r2SCAN with spin–orbit coupling run on scheelite-type RbReO4, electron transport finished: thermopower S with 1e+18 carriers/cm³ at 600 K = -752 μV K⁻¹, thermopower S with 1e+19 carriers/cm³ at 600 K = -553 μV K⁻¹, thermopower S with 1e+20 carriers/cm³ at 600 K = -357 μV K⁻¹, thermopower S with 1e+21 carriers/cm³ at 600 K = -176 μV K⁻¹
r2SCAN with spin–orbit coupling run on chalcopyrite GaAlN2, holes finished: thermopower S with 1e+18 carriers/cm³ at 600 K = 770 μV K⁻¹, thermopower S with 1e+19 carriers/cm³ at 600 K = 572 μV K⁻¹, thermopower S with 1e+20 carriers/cm³ at 600 K = 374 μV K⁻¹, thermopower S with 1e+21 carriers/cm³ at 600 K = 187 μV K⁻¹